Computed values

rev-vdW-DF2 gives HBr* on Br-precovered Mo(110), 5.3 Br nm⁻² (surface cell area 1.12 nm²) (remark: this method missed its lab check on clean surfaces) an adsorption energy, with more negative values meaning stronger binding of -0.32 eV and a weakening of adsorption relative to the clean surface (positive if weaker) of 0.20 eV. r2SCAN+rVV10 on rescaled rev-vdW-DF2 geometries gives Al in place of one Cu atom in the top plane of the Cu(100) surface (remark: the same calculation in rev-vdW-DF2 missed its lab check on pure metals) an E_f(Al_Cu) with respect to solid Al and Cu of -0.80 eV and a seg. energy (ref. like site at depth 5.4 Å, negative favors this site) of -0.08 eV. r2SCAN gives carbon incorporated on the oxygen sublattice adjacent to nitrogen incorporated on the oxygen sublattice (C_O–N_O) in cubic indium oxide (charge +3, C1 symmetry, local vibrational mode: the 3rd highest of 7) (remark: its lab check passed, but had no case like this) a harmonic vibrational wavenumber of 992 cm-1, a harmonic LVM frequency (defect nitrogen as ¹⁵N instead of ¹⁴N) of 984 cm-1 and a harmonic wavenumber ν̃ with the defect's carbon-12 atom replaced by carbon-13 of 988 cm-1. B2GP-PLYP-D3(BJ)//ωB97X-D3(BJ) gives the gas-phase dissociative electron attachment e⁻ + Rh(Me-amd)(CO)2 → Rh(CO)2 + Me-amd⁻ (Me-amd: N,N'-dimethylacetamidinato) (remark: not checked against measurements) a thermochemical onset at 0 K of 2.37 eV.